Within rSCAN, IrAl (space group P3m1, #156) is found to have a calculated E_gap of 0.00 eV.